Calculated properties

Task: estimate the r²SCAN ΔSCF on r²SCAN+rVV10 geometries result for a surface O atom (bonded to Si, and to Zr of the adsorbate; 0.2 Å below the adsorbate-free surface's top heavy atom) beside the adsorbed product of the step O-H* + ZrCp(NMe2)3 → O-Zr(C5H5)(NMe2)2* + HNMe2 on α-cristobalite SiO2(101) with 4.9 single silanols per nm² (coverage 0.61 per nm²) (remark: its lab check passed, but had no case like this; the product may have lower forms).
Answer: core-level O 1s binding energy (from the vacuum level of the adsorbate-free surface, calibrated to one measured line) 536.39 eV, core-level O 1s binding-energy shift (relative to the substrate's own line) -1.58 eV, initial-state part of the O 1s shift (relative to the substrate's own line) -0.77 eV and final-state (screening) part of the O 1s shift (relative to the substrate's own line) -0.81 eV